| Crystal | System | Functional | Remark | Result |
|---|---|---|---|---|
| Co_6 cluster on the clean Ta-terminated θ-TaN(0001) surface | lowest form found, unreacted with the surface | DFT-PBEsol | the same calculation in r2SCAN+rVV10 missed its lab check; the program warned about an electronic state | dissociation energy for loss of one atom as an isolated adatom 0.45 eV |
| Ir_n (n = 6) on an α-cristobalite SiO2(101) slab carrying 4.9 surface NH2 groups/nm² | lowest form found, unreacted with the surface | rev-vdW-DF2 | the same calculation in r2SCAN+rVV10 missed its lab check; may include a change of the surface itself; rests on an intact structure that is metastable against reacting with the surface; the program warned about an electronic state; the surface is metastable, as it has a lower form | dissociation energy for loss of one atom as an isolated adatom 2.64 eV; fragmentation energy into adsorbed clusters of 4 and 2 atoms 3.62 eV |
| Ru5 on S-deficient monolayer MoS2 (freestanding, one S vacancy per 16 top S sites) | lowest form found, unreacted with the surface | r2SCAN+rVV10 | this method missed its lab check; each separated part has a vacancy of its own; rests on an intact structure that is metastable against reacting with the surface | dissociation energy for loss of one atom as an isolated adatom -0.15 eV |
| cluster of 4 Cu atoms on Si(100)-(2×1) whose dimers each bear one NH2 group and one H atom, with the NH2 groups confined to one side of the row | lowest form found, unreacted with the surface | r2SCAN+rVV10 | this method missed its lab check; an atom lies within the surface; may include a change of the surface itself; includes the cost of raising sunken adatoms to the surface; rests on an intact structure that is metastable against reacting with the surface | dissociation energy for loss of one atom as an isolated adatom 0.67 eV |
| clean α-MoO3(010) surface with an adsorbed Cu_6 cluster | lowest form found, unreacted with the surface | r2SCAN+rVV10 | this method missed its lab check; may include a change of the surface itself; an atom lies within the surface; the program warned about an electronic state | dissociation energy for loss of one atom as an isolated adatom 0.60 eV |
| Ti_5/TiN(100) (clean surface) | lowest form found, unreacted with the surface | RPBE | the same calculation in r2SCAN+rVV10 missed its lab check; the program warned about an electronic state | dissociation energy for loss of one atom as an isolated adatom 1.26 eV |
| tungsten cluster (6 atoms) on α-phase Al2O3(0001) (fluorinated, 15.3 μ-F per nm²) | lowest form found, unreacted with the surface | r2SCAN+rVV10 | this method missed its lab check; rests on an intact structure that is metastable against reacting with the surface; the program warned about an electronic state | dissociation energy for loss of one atom as an isolated adatom 5.75 eV |